First-principles data

amorphous In-Ga-Zn oxide (In:Ga:Zn = 3:2:1), O atom (bonded to 2 In and 1 Ga; 3.44 Å from the defect) at an O vacancy holding one H (charge +1; as H on metal; the missing O was bonded to 2 In, 1 Ga and 1 Zn; nearest metals In at 2.0 Å, In at 2.1 Å, Ga at 2.7 Å, Zn at 2.9 Å and Zn at 3.0 Å) | DFT (r2SCAN) (remark: not checked against measurements; a learned potential made the glass; without the cell's charged background, about 0.2 eV higher per unit of positive charge; with the core hole its sign may differ) | ΔEB(O 1s, initial state) with respect to the pristine-film O average 0.04 eV | O 1s binding energy shift in the initial-state approximation, relative to the same atom without the defect -0.06 eV